DFT results

## Ni5Al [#189]
MACE-MPA-0 (machine-learned potential) results
bulk modulus B0: 176 GPa

## CdZn2Te3 [#9]
DFT (r2SCAN) results
unit-cell parameter a: 7.659 Å
unit-cell edge length b: 13.30 Å
c-axis lattice parameter: 7.643 Å

## Mn4NiAuN2 [P-6m2], (11-20) surface, 5.6 Å film
DFT (PBEsol) results
DOS within ~0.2 eV of EF: 0.827 states/eV per atom
spin polarisation in the vicinity of the Fermi level: -22.10 %
highest spin magnetic moment among all atomic sites: 2.707 μ_B

## MgLa2Pt2Al3 [#8], (010) surface plane, slab thickness = 4.3 Å
DFT (r2SCAN) results
DOS within ~0.2 eV of EF: 0.760 states/eV per atom